Simulation summary

Formula; Symmetry; Theory; Result
Sc6NiRu5; No. 71; r2SCAN; mean interband ε″ (800–2500 nm) 17
ScAuSi; No. 189; r2SCAN; "⟨q_Bader⟩(Sc) 1.59 e; ⟨q_Bader⟩(Au) -1.15 e; ⟨q_Bader⟩(Si) -0.44 e"
SrLa4Ag5; No. 123; r2SCAN; "rigidity modulus 18.5 GPa; Young's modulus (Y) 49.2 GPa; lateral contraction ratio ν 0.33; crystal density 6.97 g/cm^3; bulk modulus of elasticity 48.6 GPa; A^U 0.15"
Na2InAlS4; I-4; r²SCAN+rVV10; "bulk-to-shear modulus ratio 3.32; longitudinal sound velocity 4.19 km/s; transverse speed of sound 1.94 km/s; vm 2.19 km/s; Debye temperature (ΘD) 226 K; minimum lattice thermal conductivity 0.54 W/(m·K)"